Simulation summary

Within HSE, a (100) surface slab of TiGeO4 (around 9 Å in thickness, indices relative to the ordered structure's axes, outermost Ti exchanged for Nb) (remark: doubtful) is found to have an E_vac − E_F of 4.35 eV.
Within rev-vdW-DF2, tetragonal Cr3Mn4 [I4/mmm, #139] is found to have a calculated bandgap of 0.00 eV.
A sheet of MnGeS4 [C2/m] (1 layer) was studied in HSE, where its maximum local spin moment equals 3.369 μB.
Within HSE, As incorporated on the Se sublattice (site 2 of 3) in orthorhombic Cd3Se2Te [Fdd2, #43] (1 in every 8 substituted) is found to have a calculated largest spacing between adjacent energy levels near the Fermi level of 1.099 eV and a calculated gap between the highest occupied and lowest unoccupied levels of 0.000 eV.
the (010) orthorhombic Au2Al surface [Cmc21, #36] (film thickness 8.8 Å) was studied in r²SCAN, where its electronic DOS in a window of about ±0.2 eV centered on the Fermi energy equals 0.325 states/eV per atom.
Within SCAN, CuAgB2F10 [P4] is found to have a magnetic moment per atom of 0.07 μB per atom.
Within HSE, a neutral Y self-interstitial in trigonal Mg3Y3PdCuAl [P3, #143] (27-atom supercell) is found to have an electronic DOS in a window of about ±0.4 eV centered on the Fermi energy of 0.500 states/eV per atom.
tetragonal Sc2ZrZn [P4/mmm, #123] was studied in GGA-PBEsol (remark: without LO-TO splitting), where its highest phonon wavenumber at q = 0 (without LO–TO splitting) equals 208 cm⁻¹.
the (100) monoclinic LaBS3 surface [P21/m, #11] (film thickness 15.1 Å) was studied in HSE, where its EA equals 3.63 eV.
orthorhombic ordered MgS0.25Te0.75 [Pmn21, #31] was studied in r²SCAN, where its a equals 8.871 Å, its b equals 7.678 Å and its c-axis length equals 7.196 Å.
tetragonal ordered Tl2Cd0.5Hg0.5SiTe4 [P-42m, #111] was studied in HSE, where its atomic volume equals 32.7 Å³/atom.
Within GGA-PBEsol, a neutral missing Pd atom (13-fold site) in triclinic Pd5Al2 [P-1, #2] (28-atom supercell) is found to have an electronic DOS in a window of about ±0.4 eV centered on the Fermi energy of 0.412 states/eV per atom.
cubic RbKNaCuF6 [F-43m, #216] was studied in GGA-PBEsol, where its magnetic moment per atom equals 0.20 μB per atom.
A neutral missing Sc atom (6-fold site) in rhombohedral ordered Mg0.5Zn0.5Sc2O4 [R3m, #160] (28-atom cell, μ_i = μ_i(pure element)) was studied in MACE-MPA-0 (machine-learned potential), where its ΔE_f equals 12.32 eV.
Within r²SCAN, tetragonal ZrNb4Mn5 [P4/mmm, #123] is found to have a ΔH_f of 0.02 eV atom⁻¹.
Within HSE, Ag incorporated on the Si sublattice in ThSi2-type YSi2 [I41/amd, #141] (with 25% silver) is found to have an electronic DOS in a window of about ±0.4 eV centered on the Fermi energy of 0.268 states/eV per atom.
Within r2SCAN+SOC, the (0001) surface of ZrTi6Ge4 [R-3m] (14.0 Å film) is found to have an electronic DOS in a window of about ±0.2 eV centered on the Fermi energy of 1.046 states/eV per atom.
HfZr5GaSb2 [Amm2] was studied in r2SCAN+D3(BJ)-ATM, where its electronic DOS in a window of about ±0.4 eV centered on the Fermi energy equals 0.402 states/eV per atom.
Ta4Cr7Mo [Cmm2] (close pair) was studied in SevenNet-0 (machine-learned potential), where its defect pairing energy (negative when pairing is favourable) equals 0.032 eV.
tetragonal MoPt3Cu2 [P4/mmm, #123] was studied in PET-MAD-S 1.6 (machine-learned potential), where its ΔH_f equals -0.27 eV atom⁻¹.
Within GGA-PBEsol, Ag substituting for Ge in Mn3Ge [P63/mmc] (16.7% Ag) is found to have an a of 5.092 Å, a c-axis length of 4.100 Å, a mean dopant-site bond length (CN = 12) of 2.577 Å and a change in average atomic volume of 0.166 %.
Zr incorporated on the Hf sublattice (site 4 of 5) in tetragonal MgHf12In3 [P4/mmm, #123] (with 8.33% zirconium) was studied in vdW-DF3-opt1, where its electronic DOS in a window of about ±0.4 eV centered on the Fermi energy equals 0.879 states/eV per atom.
Within r²SCAN, the (001) surface of Ti8ZnSb2 [C2/m] (12.7 Å film) is found to have an E_vac − E_F of 3.73 eV.
Within MACE-MPA-0 (machine-learned potential), Mo incorporated on the Te sublattice (site 2 of 5) in rhombohedral Ga7Te10 [R32, #155] (1 in every 20 substituted) is found to have an energy of substitution of 4.47 eV.